HSEsol predicts that the (101) CoYSb2 surface in P4/nmm (7.8 Å film) has an electronic DOS in a window of about ±0.2 eV centered on the Fermi energy of 0.226 states/eV per atom, a spin polarization near the Fermi level of -16.70 % and a largest local magnetic moment (spin contribution) of 1.758 μ_B.

SevenNet-0 (machine-learned potential) gives Al6Ni2Rh3Pt in I4mm a polycrystalline shear wave velocity of 1.592 km s⁻¹ and a Debye temperature (elastic) of 227.6 K.

DFT-PBEsol gives a Pb-on-In substitution in InScYN3 in Pmmn (1 in 8) a substitution energy E_sub of 2.11 eV.

DFT-PBEsol predicts that a neutral vacant O site in In2Ba3O4S2 in I4/mmm (33-atom cell) has a calculated largest Eg near the Fermi energy of 0.293 eV and a calculated HOMO-LUMO energy gap ΔEHL of 0.293 eV.

DFT (LDA) predicts that the (110) TiNaCs2Br6 surface in Fm-3m (7.7 Å film) has a net spin moment of 0.10 μB/atom.

DFT-HSE06 predicts that PdRu3Zr2Si3 in Amm2 has an electronic DOS in a window of about ±0.4 eV centered on the Fermi energy of 0.419 states/eV per atom.

DFT-HSE06 predicts that Mn3Zr3Ge2Si in P-62m (remark: doubtful: it includes the strain energy of another functional's geometry) has an E_f of -0.61 eV/atom.

DFT-HSE06 gives the (001) Co2Mo surface in Cmcm (6.1 Å film) a net spin moment of 0.96 μB/atom.

DFT-PBEsol gives the (10-10) Co3Ta surface in P63/mmc (8.8 Å film) a γ_surf of 3.18 J/m2.

DFT (LDA) gives an In-on-Ge substitution in wurtzite-stannite HgCu2GeS4 (1 in 4) (remark: doubtful: it includes the strain energy of another functional's geometry) a substitution energy E_sub of -0.07 eV.

r2SCAN+SOC gives the (110) CuPd3Pt2 surface in P4/mmm (7.8 Å film) a work function Φ of 5.18 eV.

DFT-PBEsol gives the (11-20) surface of KCaBiI6 in P312 (7.9 Å film) a valence band maximum below the vacuum level of 6.35 eV.

MS0 gives a C-on-B substitution in In2Ru2LaB in P4/mmm (1 in 4) (remark: doubtful: it includes the strain energy of another functional's geometry) a substitution energy E_sub of 1.13 eV.

DFT-PBEsol predicts that the (10-10) surface of MgPtSn in P-62m (4.3 Å film) (remark: doubtful: this method may have relaxed the cell to another structure than the given one) has a work function Φ of 4.04 eV.

DFT-PBEsol predicts that a Hg-on-Ga substitution (site 1 of 2) in monoclinic gallium(III) sulfide (1 in 16) (remark: doubtful: the moment doesn't fit the electron count, so bands are partly filled on this k-mesh) has a total spin moment per cell of 0.686 μ_B and a largest local magnetic moment (spin contribution) of 0.197 μ_B.

HSE12s predicts that the (11-20) NiTaSi surface in R-3m (7.7 Å film) has a calculated band gap Eg of 0.00 eV.